Calculated properties

Q: What does SCAN give for the (11-20) surface plane of CdHgS2 (R3m) (t_film = 4.1 Å) (remark: doubtful: it includes the strain energy of another functional's geometry)?
A: The surface energy σ is 0.29 J/m2.

Q: What does rVV10 give for VSnPt2Se8 (C2/m)?
A: The heat of formation is -0.37 eV per atom.

Q: What does HSE06 give for a nanosheet of In4S2Se3Te (remark: doubtful)?
A: The electron affinity χ is 5.35 eV.

Q: What does PBEsol give for the (110) surface plane of Ta3W4Cr (P4/mmm) (t_film = 4.5 Å)?
A: The electronic density of states near the Fermi level (within about 0.2 eV) is 1.349 states/eV per atom.

Task: estimate the BEEF-vdW result for a neutral Al antisite on the Ga site (4-fold site) in Ba2AuGa3Al4 (P-4m2) (simulation box of 30 atoms).
Answer: electronic density of states near the Fermi level (within about 0.4 eV) 0.366 states/eV per atom

Task: estimate the PBEsol result for Co2PtNi2 (R-3m).
Answer: elastic constant C13 131.2 GPa, elastic constant C33 418.2 GPa, elastic constant C44 97.90 GPa, largest local magnetic moment (spin contribution) 1.796 μB, ν_VRH 0.290 and longitudinal wave speed cL in a polycrystal 5.665 km s⁻¹

Q: What does MEAM (force field) give for Pd8Al (I4/mmm)?
A: The V/N is 14.3 Å^3/atom.

Q: What does r2SCAN give for a neutral vacant Sc site in LaSc2O4 (Fd-3m) (56-atom simulation cell, with respect to the elemental phases) (remark: doubtful)?
A: The energy of formation is 0.58 eV.

Task: estimate the vdW-DF3-opt1 result for hexagonal ZrO (P-62m) (remark: doubtful: the average over energy may be far from the value at the Fermi level itself, and can even change the other way).
Answer: electronic density of states near the Fermi level (within about 0.4 eV) 0.102 states/eV per atom

Q: What does MS-PBEl give for Mg3Pd (P6_3cm)?
A: The electronic density of states near the Fermi level (within about 0.4 eV) is 0.422 states/eV per atom.

Q: What does HSE06 give for MgMnF4 (P21/c)?
A: The lattice parameter along the a axis is 5.713 Å, the unit-cell parameter b is 4.797 Å and the c-axis lattice parameter is 5.699 Å.

Task: estimate the PBEsol result for the (110) surface plane of Ta2NbRu2Cu (P4mm) (t_film = 8.5 Å).
Answer: theoretical E_gap 0.00 eV

Task: estimate the r²SCAN+rVV10 result for Sb at the S position (site 1 of 3) in tetragonal indium sulphide (1 out of 24) (remark: doubtful).
Answer: total magnetization of the cell 0.328 μB and largest local magnetic moment (spin contribution) 0.106 μB

Q: What does PBEsol give for Mg3Au2Ag2 (C2/m)?
A: The lattice parameter along the a axis is 7.939 Å, the unit-cell parameter b is 4.586 Å and the c-axis lattice parameter is 7.184 Å.

Q: What does PBEsol give for the (110) surface plane of Ti2FeIr (P4/mmm) (t_film = 6.3 Å)?
A: The mean nearest-neighbor separation is 2.517 Å, the film thickness measured between the outermost atomic centers is 4.342 Å and the minimum interatomic distance is 2.376 Å.

Q: What does r2SCAN give for In5GaN6 (R3)?
A: The lattice parameter along the a axis is 6.045 Å and the c-axis lattice parameter is 16.90 Å.

Task: estimate the HSE06 result for a neutral Pd antisite on the Si site (site 3 of 4) in Hf2PdNiSi4 (Pm) (32-atom simulation cell, with respect to the elemental phases) (remark: doubtful: it includes the strain energy of another functional's geometry).
Answer: energy of formation 0.16 eV

Q: What does TM give for boron carbide (B13C2)?
A: The electronic density of states near the Fermi level (within about 0.4 eV) is 0.232 states/eV per atom.

Task: estimate the r2SCAN result for Pt2Pd3Cu (P4/mmm).
Answer: elastic constant C33 238.5 GPa, elastic constant C44 79.58 GPa, ν_VRH 0.373, longitudinal wave speed cL in a polycrystal 4.396 km s⁻¹, transverse sound velocity vt of the polycrystalline aggregate 1.977 km s⁻¹ and Debye temperature derived from elastic moduli 272.6 K

Q: What does LDA give for Zr8NO2 (P-3m1) (remark: doubtful: it includes the strain energy of another functional's geometry)?
A: The heat of formation is -1.52 eV per atom.

Task: estimate the r²SCAN+SOC result for the (111) surface plane of In3Sn (Pm-3m) (t_film = 5.4 Å).
Answer: surface energy σ 0.34 J/m2

Q: What does optPBE-vdW give for a neutral Bi self-interstitial in PtPd3Bi8 (R-3) (simulation box of 24 atoms) (remark: doubtful: the cells may differ in a second way, such as a distortion that only some of them made, so their differences needn't come from the stated change)?
A: The electronic density of states near the Fermi level (within about 0.4 eV) is 0.485 states/eV per atom.

Task: estimate the r2SCAN result for the (100) surface plane of Rb2CuTaS4 (Fddd) (t_film = 5.5 Å).
Answer: electron affinity χ 3.52 eV

Q: What does rMS-RPBEl give for a neutral vacant Ge site in Nb6PtGe (Pm-3) (32-atom simulation cell, with respect to the elemental phases) (remark: doubtful: it includes the strain energy of another functional's geometry)?
A: The energy of formation is 3.81 eV.